Simulation summary

## water-only wet etch step on an oxidized Zr nitride surface (cluster Zr(OH)₃-NHZr(OH)₃, Zr-N bond hydrolyzed), model with 3 extra explicit waters, bond hydrolysis in pure water
ωB97M-V/SMD//B3LYP-D4 results
remark: this method missed its lab check; no saddle was found, so a constrained structure stands in for it; includes the metal's uptake of water; the metal may hold too few waters; forms with a further bridge, which can be much lower, were left out
electronic activation energy ΔE‡ for breaking the Zr–N bond, referenced to infinitely separated reactants: -148.8 kJ/mol